Simulation summary

According to r²SCAN+rVV10 with HSE06 band edges, P-3m1 TiS2(0001) on F-43m InP(110) has a valence-band offset (TiS2 minus InP) of 0.734 eV and a conduction-band offset (TiS2 minus InP) of -0.0331 eV.
According to r²SCAN+rVV10, orthorhombic perovskite YScO3(110) covered by rhombohedral ZnSnF6(01-12) has a separation work of 1.56 J m⁻², a closest atomic contact across the interface of 1.93 Å and a dipole potential step across the interface of 2.90 eV.
At the r²SCAN+rVV10 level, TiO2(110) [P4_2/mnm] covered by orthorhombic OsAs2(101) shows a separation work of 0.969 J m⁻², a closest atomic contact across the interface of 1.88 Å and a dipole potential step across the interface of 0.0180 eV.
According to r²SCAN+rVV10, the Ru(0001)/1L MoTe2 junction has a work of separation without relaxation of 1.62 J m⁻², an equilibrium interlayer distance d_eq of 2.50 Å, a contact work function of 5.19 eV and a vacuum level with the sheet relative to that without it of -0.825 eV.